When rhombohedral scandium titanium carbide (Sc3Ti5C8) (R-3m) (in the Sc3Ti5N8 lattice) is calculated with r²SCAN, the average DOS within approximately ±0.4 eV of the Fermi level is 0.327 states/eV per atom. When InAlPAs (Pmm2) is calculated with HSE06@PBE, the theoretical direct band gap is 1.822 eV. When orthorhombic Cu3Mo13 intermetallic (Amm2) (applied [100]–[001] shear of +0.75%) is calculated with GGA-PBEsol, the average DOS within approximately ±0.4 eV of the Fermi level is 0.815 states/eV per atom, the strain energy per atom is 0.277 meV per atom and the shear stress σ_s is 0.800 GPa. When Hf2OCl5 (I4/mmm) is calculated with r²SCAN, the average DOS within approximately ±0.2 eV of the Fermi level is 0.315 states/eV per atom.